DFT results

Experimentally, Pr2Zr2O7 (Fd-3m) has a density of 6270 kg/m³. Within DFT (r2SCAN), pyrochlore praseodymium zirconate is found to have a calculated density of 6.15 g/cm3 and a ΔE vs. competing phases of -39 meV/atom.
rhombohedral GaSiTe [R-3m] was studied in DFT (r2SCAN), where its calculated density equals 4.53 g/cm3, its ΔE vs. competing phases equals 28 meV/atom and its atomization energy per atom equals 3.53 eV atom⁻¹.
tetragonal Hf5N4 [I4/m] (no spin) was studied in DFT (r2SCAN), where its calculated density equals 13.62 g/cm3, its atomization energy per atom equals 7.37 eV atom⁻¹ and its DOS at the Fermi level equals 0.431 per eV per atom.
IrHgIn3 [Pm-3m] was studied in DFT (r2SCAN), where its calculated density equals 8.87 g/cm3, its ΔE vs. competing phases equals -1 meV/atom, its atomization energy per atom equals 3.17 eV atom⁻¹ and its DOS at the Fermi level equals 0.24 per eV per atom.
Within r2SCAN+rVV10, monoclinic Ga3AsTeSe2 [Cm] is found to have a calculated density of 5.34 g/cm3, a ΔE vs. competing phases of 42 meV/atom and an atomization energy per atom of 3.38 eV atom⁻¹.
K2AgP [Cmcm] was studied in DFT (r2SCAN), where its calculated density equals 3.20 g/cm3 and its ΔE vs. competing phases equals -42 meV/atom.
orthorhombic ordered CaMg0.5Zn0.5 [Cmcm] was studied in DFT (r2SCAN), where its calculated density equals 2.53 g/cm3, its ΔE vs. competing phases equals 11 meV/atom, its atomization energy per atom equals 2.01 eV atom⁻¹ and its DOS at the Fermi level equals 0.71 per eV per atom.
monoclinic La4Mg3Ni2 [P2/m] was studied in r2SCAN+rVV10, where its calculated density equals 5.16 g/cm3, its ΔE vs. competing phases equals 4 meV/atom, its atomization energy per atom equals 3.76 eV atom⁻¹ and its DOS at the Fermi level equals 0.94 per eV per atom.
rhombohedral RbYS2 [R-3m] was studied in DFT (r2SCAN), where its calculated density equals 3.61 g/cm3, its ΔE vs. competing phases equals -200 meV/atom and its atomization energy per atom equals 4.85 eV atom⁻¹.
Within r2SCAN+rVV10, PdCd8Sn7Sb8As8 [P1] is found to have a calculated density of 5.82 g/cm3, a ΔE vs. competing phases of 76 meV/atom, an atomization energy per atom of 2.77 eV atom⁻¹ and a DOS at the Fermi level of 0.18 per eV per atom.
Within DFT (r2SCAN), TiPdAu2 [Pmmn] is found to have a calculated density of 14.10 g/cm3, a ΔE vs. competing phases of -4 meV/atom, an atomization energy per atom of 4.39 eV atom⁻¹ and a DOS at the Fermi level of 0.37 per eV per atom.
monoclinic AgCdAlS3 [Cm] was studied in r2SCAN+rVV10, where its calculated density equals 4.26 g/cm3, its ΔE vs. competing phases equals 33 meV/atom and its atomization energy per atom equals 3.74 eV atom⁻¹.
Within DFT (r2SCAN), Ta24Al6C18Cl [P-62m] (no spin) is found to have a calculated density of 12.57 g/cm3, an atomization energy per atom of 7.72 eV atom⁻¹ and a DOS at the Fermi level of 0.322 per eV per atom.
Within DFT (r2SCAN), orthorhombic TiW3B4 [Amm2] is found to have a calculated density of 12.99 g/cm3, a ΔE vs. competing phases of 5 meV/atom, an atomization energy per atom of 7.27 eV atom⁻¹ and a DOS at the Fermi level of 0.40 per eV per atom.
cubic HfRhCu2 [F-43m] was studied in r2SCAN+rVV10, where its calculated density equals 11.77 g/cm3, its ΔE vs. competing phases equals 177 meV/atom, its atomization energy per atom equals 5.50 eV atom⁻¹ and its DOS at the Fermi level equals 0.59 per eV per atom.
Within hybrid DFT (HSE06), monoclinic PrMoO4Br [C2/m] is found to have a calculated density of 4.62 g/cm3 and a ΔE vs. competing phases of -17 meV/atom.
monoclinic KGdCuO3 [P2_1/m] was studied in r2SCAN+U+rVV10, where its calculated density equals 5.71 g/cm3 and its ΔE vs. competing phases equals 128 meV/atom.
Within DFT-PBEsol, orthorhombic YGe3 [Cmcm] is found to have a calculated density of 6.36 g/cm3, a ΔE vs. competing phases of -2 meV/atom and a DOS at the Fermi level of 0.30 per eV per atom.
rhombohedral InVCl3 [R-3] was studied in r2SCAN+rVV10, where its calculated density equals 3.42 g/cm3, its ΔE vs. competing phases equals 46 meV/atom and its atomization energy per atom equals 3.72 eV atom⁻¹.
tetragonal SrPbBi2TiNb2O12 [I4mm] was studied in r2SCAN+rVV10, where its calculated density equals 7.68 g/cm3, its ΔE vs. competing phases equals 18 meV/atom and its atomization energy per atom equals 5.83 eV atom⁻¹.
Within DFT (r2SCAN), monoclinic Cu6Zn3Al [P2_1/m] is found to have a calculated density of 8.15 g/cm3, a ΔE vs. competing phases of 18 meV/atom, an atomization energy per atom of 3.27 eV atom⁻¹ and a DOS at the Fermi level of 0.26 per eV per atom.
Within r2SCAN+rVV10, CaSb2O6 [P42/mnm] is found to have a calculated density of 5.68 g/cm3, a ΔE vs. competing phases of 96 meV/atom and an atomization energy per atom of 4.80 eV atom⁻¹.
Within DFT (r2SCAN), rhombohedral Rb4SrI6 [R-3c] is found to have a calculated density of 3.72 g/cm3, a ΔE vs. competing phases of 5 meV/atom and an atomization energy per atom of 2.92 eV atom⁻¹.
Within DFT (r2SCAN), triclinic Y7WSi8O28 [P1] is found to have a calculated density of 4.40 g/cm3, a ΔE vs. competing phases of 51 meV/atom and an atomization energy per atom of 6.82 eV atom⁻¹.